First-principles data

RPBE//r2SCAN+rVV10 run on InN(11-20) clean surface, reaction Zn (adatom) + In (top layer) → Zn (top layer) + In (adatom) (incorporation of an adatom), 1.40 nm² cell (remark: not checked against measurements) finished: incorporation energy (negative if favourable) = -0.45 eV
RPBE//r2SCAN+rVV10 run on AlN(10-10) clean surface, reaction Mg (adatom) + Al (top layer) → Mg (top layer) + Al (adatom) (incorporation of an adatom), 1.23 nm² cell (remark: not checked against measurements) finished: incorporation energy (negative if favourable) = 0.20 eV